{"formula": "oxygen at a Σ3 (112)[1-10] symmetrical tilt grain boundary in face-centered cubic iridium", "case": "interstitial site, solute coverage 5.52 atoms/nm²", "xc": "r2SCAN", "minimum O–Ir separation [Å]": 1.92, "Bader-analysis charge state of the oxygen solute (negative = electrons gained) [e]": -0.88, "GB expansion along the plane normal, referenced to the clean GB [Å]": 0.41}